When a (20-1)-oriented Dy2RuSi2 surface in C2/m, #12 is calculated with r2SCAN meta-GGA, the E_vac − E_F is 2.86 eV.

When the (110) surface of Heusler Co2TiAl in Fm-3m is calculated with r2SCAN meta-GGA, the E_vac − E_F is 4.51 eV.